DFT results

rev-vdW-DF2 run on triclinic PbGeBr2Cl2 [P1] finished: mass per unit volume = 4.55 g/cm³, energy above the lowest-energy combination of other phases = 51 meV atom⁻¹
r²SCAN run on NaTl-type NaIn finished: mass per unit volume = 4.66 g/cm³, energy above the lowest-energy combination of other phases = -25 meV atom⁻¹, atomisation energy per atom = 1.99 eV/atom, density of states at the Fermi energy = 0.14 per eV per atom; vs experiment: density = 4.7 g/cm³ (B32)
r²SCAN run on tetragonal LiCuO [I4/mmm] finished: mass per unit volume = 4.27 g/cm³, atomisation energy per atom = 4.07 eV/atom
r²SCAN run on orthorhombic Li3AlP2 [Ibam] finished: mass per unit volume = 1.84 g/cm³, energy above the lowest-energy combination of other phases = -77 meV atom⁻¹, atomisation energy per atom = 3.37 eV/atom; vs experiment: Li3AlP2 (orthorhombic): density = 1.866 g/cm³ (X-ray density)